Crystal; Symmetry; Functional; Result
ScCu₄Si₂; R3̄m, rhombohedral; r2SCAN meta-GGA; "interband ε2 (0.5 eV) 68; interband ε2 (0.75 eV) 47; interband ε2 (1 eV) 30; interband ε2 (1.25 eV) 20; interband ε2 (1.5 eV) 15; interband ε2 (2 eV) 6.7"
NiRhSi; P4/nmm, tetragonal; r2SCAN meta-GGA; "interband ε2 (3 eV) 14; interband ε2 (5 eV) 8.1"
Sr2PdPt3Bi4; P-4m2; r2SCAN+rVV10; "interband ε2 (3 eV) 11; interband ε2 (5 eV) 8.2"
YMg3Ru; P21/m; r2SCAN meta-GGA; "interband ε2 (3 eV) 11; interband ε2 (5 eV) 4.2"
Hf₄PtAg; P4/mmm, tetragonal; r2SCAN meta-GGA; "interband ε2 (3 eV) 18; interband ε2 (5 eV) 8.7"
Zr₂TiZnC; P4/mmm, tetragonal; r2SCAN meta-GGA; "interband ε2 (0.5 eV) 50; interband ε2 (0.75 eV) 18; interband ε2 (1 eV) 17; interband ε2 (1.25 eV) 18; interband ε2 (1.5 eV) 19; interband ε2 (2 eV) 18"
La₂AgAl₃; Cm, monoclinic; r2SCAN meta-GGA; "interband ε2 (0.5 eV) 54; interband ε2 (0.75 eV) 51; interband ε2 (1 eV) 37; interband ε2 (1.25 eV) 34; interband ε2 (1.5 eV) 28; interband ε2 (2 eV) 23"
CaLaNi₈C₂; P6/mmm, hexagonal; r2SCAN meta-GGA; "interband ε2 (3 eV) 12; interband ε2 (5 eV) 7.4"